At the r2SCAN+rVV10 level, FeRh4ZnIn2 in P4/mmm shows a density of electronic states g(E) within roughly 0.4 eV on either side of the Fermi level of 0.290 states/eV per atom, a spin polarization near the Fermi level of -23.77 % and a highest spin moment of any atom of 3.503 μB. According to PBEsol, Co₇Ge₃ in C2/m has a longitudinal wave velocity of the polycrystalline aggregate of 5.941 km s⁻¹, a speed of sound (shear waves, polycrystal) of 3.047 km s⁻¹ and a θ_D from elastic constants of 456.7 K. At the SCAN+rVV10 level, V_Ba⁰ in BaAgInP₂ in C2/m (30-atom cell, from the pure elements) (remark: doubtful: it includes the strain energy of another functional's geometry) shows a defect formation energy of 4.31 eV. According to TASK, a (101)-cut slab of CaCoSb₂ (about 8 Å thick (on the ordered crystal's own axes), with P for the outermost Sb) has a WF of 3.93 eV.